Computed values

crystal; space group; case; theory; remark; result
Ca6S5; C2/m; -; HISS; -; calculated minimum direct energy gap 1.192 eV
Pd6Al5; Immm; (001) surface, 19.3 Å film; DFT (r2SCAN); -; workfunction 4.79 eV
PbMnBr4; P2/m; -; HISS; -; total magnetic moment per atom 0.83 μ_B/atom
AgAl4InSe8; P-42m; -; evGW0@r2SCAN; -; calculated band gap E_g 2.11 eV
Mg2Cd2ZnS5; Cm; -; r2SCAN+SOC; doubtful: it includes the strain energy of another functional's geometry; enthalpy of formation -1.19 eV per atom
Ca4Ag2BiSbS8; C2/m; -; PBE0; doubtful: it includes the strain energy of another functional's geometry; formation energy referenced to the P2/m phases of Ca2AgBiS4 and Ca2AgSbS4 0.716 meV/atom
HfZr4Ag(110) surface; P4/mmm; 6.6 Å thick; HISS; -; workfunction 3.80 eV
La2Ti2O7; -; (110) surface slab, roughly 12 angstroms thick, using the ordered phase's crystallographic axes, outermost oxygen atoms replaced by selenium; hybrid DFT (HSE06); -; calculated minimum direct energy gap 3.929 eV
TeO2; Ima2; (010) surface, 13.1 Å film; DFT (r2SCAN); -; valence band maximum below the vacuum level 7.09 eV
InGaNb2O8; P2; -; SevenNet-0 (machine-learned potential); -; "Hill shear modulus 53.74 GPa; Hill Young's modulus E_H 145.3 GPa; maximum zone-centre phonon frequency ω_max of the modelled cell 767.6 cm-1; formation energy referenced to the P2/c phases of InNbO4 and GaNbO4 13.68 meV/atom; VRH Poisson's ratio 0.352; longitudinal sound speed in the polycrystalline material 6.361 km/s"
Mn2V2Cr3Ru; Pmmm; -; AM05; doubtful: it includes the strain energy of another functional's geometry; enthalpy of formation -0.06 eV per atom
ordered AlP0.5Sb0.5; I-42d; point defect Sn_Sb, 1 out of 16; hybrid DFT (HSE06); -; "lattice constant a 5.837 Å; unit-cell parameter c 11.51 Å; mean dopant–neighbour distance over the 4 closest atoms 2.666 Å; relative change in volume per atom 0.111 %"